Simulation summary

Q: What does DFT (r2SCAN) give for La2NiRu in Amm2?
A: The real relative permittivity (n² − k²) at 633 nm is -4.1 and the imaginary dielectric function ε2(633 nm) is 28.

Q: What does DFT (r2SCAN) give for tetragonal LaMnAuGe₂ in I-4m2?
A: The real relative permittivity (n² − k²) at 633 nm is 9.7 and the imaginary dielectric function ε2(633 nm) is 17.

Q: What does DFT (r2SCAN) give for Pd8Ge2Se in C2/m?
A: The real relative permittivity (n² − k²) at 633 nm is -2.9 and the imaginary dielectric function ε2(633 nm) is 19.

Q: What does DFT (r2SCAN) give for orthorhombic La₂Ru₂Cu in Immm?
A: The real relative permittivity (n² − k²) at 633 nm is 5.8 and the imaginary dielectric function ε2(633 nm) is 25.